compound & symmetry & case & method & remark & result \\
\hline
BaIr$_{2}$GaSn(100) slab & P4/nmm & t$_{film}$ = 8.9 Å & r²SCAN & - & N(E) within ~0.2 eV of E$_{F}$ 0.477 states/eV per atom \\
ScInGa$_{2}$N$_{4}$ & C2/m & cadmium atom occupying a gallium lattice site, 1 out of 8 & r²SCAN & - & unit-cell parameter a 10.38 Å; length of lattice vector b 3.166 Å; cell parameter along the c axis 5.410 Å; average of the 6 shortest interatomic distances from the doping site 2.309 Å; per-atom volume change ΔV/V$_{0}$ 2.351 % \\
Mg$_{6}$CuZn(100) slab & I4/mmm & t$_{film}$ = 6.6 Å & HISS & doubtful: it includes the strain energy of another functional's geometry & E$_{surf}$ 0.80 J/m2 \\
Mg3Y3RhPd2 & P-62m & (10-10) surface, 12.6 Å film & HSE06 & - & work function Φ 2.99 eV \\
Cr3Si-type Nb$_{3}$Pt & - & copper atom occupying a platinum lattice site, 1 out of 8 & PBEsol & - & substitutional energy 1.82 eV \\
Sc2SiS & Cmcm & As substituting for Si, 1 in 8 & r2SCAN+SOC & doubtful: it includes the strain energy of another functional's geometry & substitutional energy -0.42 eV \\
WMoS$_{3}$Se & C2/m & 2D sheet, 2-layer & r2SCAN+D3(BJ) & - & ionisation energy 5.77 eV \\
rock-salt ZrN & Fm-3m & (001) surface, 20.5 Å film & LDA & doubtful: it includes the strain energy of another functional's geometry & E$_{surf}$ 1.80 J/m2 \\
Ti$_{3}$VWC$_{5}$ & R3m & phosphorus atom occupying a carbon lattice site (site 4 of 5), 1 out of 20 & r²SCAN & - & unit-cell parameter a 3.059 Å; cell parameter along the c axis 37.71 Å; average of the 6 shortest interatomic distances from the doping site 2.371 Å; per-atom volume change ΔV/V$_{0}$ 2.680 % \\
Mo$_{4}$C$_{3}$ & R3m & neutral molybdenum-site vacancy (site 3 of 4), Mo-rich limit, 28-atom supercell & r²SCAN & - & ΔE$_{f}$ 2.42 eV \\
WRuB4 & P-6m2 & (11-20) surface, 8.7 Å film & PBEsol & - & E$_{surf}$ 3.41 J/m2 \\
La$_{6}$Ni$_{4}$N$_{6}$SbP$_{3}$ & Amm2 & - & PBEsol & - & cell volume per atom 15.8 Å3/atom \\